Task: estimate the DFT-PBEsol result for CdZn3O4 [P-4m2] (-1.5% biaxial strain in the (001) plane).
Answer: R at 589 nm 14.41 %, refractive index at 589 nm 2.065, optical constant k at λ = 589 nm 0.506, refractive index at 193 nm 2.006 and optical constant k at λ = 193 nm 0.576

Task: estimate the DFT-PBEsol result for Nb7Si [I4/mmm].
Answer: R at 589 nm 63.99 %, refractive index at 589 nm 2.806, optical constant k at λ = 589 nm 4.085, refractive index at 193 nm 1.038 and optical constant k at λ = 193 nm 2.893

Task: estimate the SOGGA11 result for orthorhombic manganese ditelluride [Cmce].
Answer: R at 589 nm 50.07 %, refractive index at 589 nm 2.725, optical constant k at λ = 589 nm 2.821, refractive index at 193 nm 1.897 and optical constant k at λ = 193 nm 1.495

Q: What does DFT-r2SCAN give for trigonal Hg<sub>4</sub>Mg<sub>2</sub>SSe<sub>5</sub> [P3m1]?
A: The R at 589 nm is 24.27 %, the refractive index at 589 nm is 2.835, the optical constant k at λ = 589 nm is 0.515, the refractive index at 193 nm is 2.361 and the optical constant k at λ = 193 nm is 1.708.

Q: What does DFT-PBEsol give for hexagonal Ge<sub>2</sub>Nb<sub>3</sub>SiTi<sub>3</sub> [P-62m]?
A: The R at 589 nm is 58.31 %, the refractive index at 589 nm is 2.750, the optical constant k at λ = 589 nm is 3.510, the refractive index at 193 nm is 1.675 and the optical constant k at λ = 193 nm is 2.143.

Task: estimate the DFT-PBEsol result for orthorhombic GePdTi [Pnma].
Answer: R at 589 nm 55.15 %, refractive index at 589 nm 3.291, optical constant k at λ = 589 nm 3.308, refractive index at 193 nm 1.523 and optical constant k at λ = 193 nm 1.984

Task: estimate the DFT-r2SCAN result for Sc5GeS4 [I4/m].
Answer: R at 589 nm 29.43 %, refractive index at 589 nm 2.384, optical constant k at λ = 589 nm 1.436, refractive index at 193 nm 2.054 and optical constant k at λ = 193 nm 1.666

Q: What does DFT-r2SCAN give for rhombohedral CuLaO<sub>3</sub> [R-3c] (under uniaxial strain of -3% in the [0001] direction)?
A: The R at 589 nm is 41.55 %, the refractive index at 589 nm is 1.295, the optical constant k at λ = 589 nm is 1.897, the refractive index at 193 nm is 2.122 and the optical constant k at λ = 193 nm is 1.001.

Task: estimate the TPSS result for ZrAg5 [P4/mmm].
Answer: R at 589 nm 73.84 %, refractive index at 589 nm 1.376, optical constant k at λ = 589 nm 3.923, refractive index at 193 nm 1.035 and optical constant k at λ = 193 nm 1.468

Q: What does DFT-r2SCAN give for rhombohedral mercury sulfide [R3m]?
A: The R at 589 nm is 25.71 %, the refractive index at 589 nm is 2.903, the optical constant k at λ = 589 nm is 0.632, the refractive index at 193 nm is 2.082 and the optical constant k at λ = 193 nm is 1.360.
Experimentally, HgS (cinnabar) has a refractive index of 2.905 (at 589 nm, birefringent crystal).

Task: estimate the DFT-PBEsol result for monoclinic Mo<sub>3</sub>O<sub>8</sub>Sr<sub>2</sub> [C2/m] (remark: doubtful: two programs disagree under PBEsol).
Answer: R at 589 nm 25.07 % and optical constant k at λ = 589 nm 1.261

Task: estimate the DFT-r2SCAN result for rhombohedral FeO<sub>12</sub>Y<sub>6</sub> [R-3].
Answer: R at 589 nm 27.23 %, refractive index at 589 nm 2.678, optical constant k at λ = 589 nm 1.092, refractive index at 193 nm 2.155 and optical constant k at λ = 193 nm 0.398